Compound & Symmetry & Functional & States at the Fermi level [per eV per atom] \\
\hline
Ti$_{3}$NiGa$_{2}$C & Fd-3m & DFT-r2SCAN & 0.76 \\
HfTaMo14 & Cmmm & DFT-r2SCAN & 0.50 \\
NbV$_{2}$ & P6$_{3}$/mmc & DFT-r2SCAN & 0.84 \\
MgRhCuIn & F-43m & DFT-r2SCAN & 0.41 \\
MnSn$_{2}$S$_{4}$ & Cmmm & DFT-r2SCAN & 0.45 \\
VIr$_{7}$ & Fm-3m & DFT-r2SCAN & 0.66 \\
Ac$_{3}$MnRe$_{2}$N$_{8}$ & P-3m1 & DFT-r2SCAN & 0.17 \\
Pd2ZrSn & P63/mmc & DFT-r2SCAN & 0.68 \\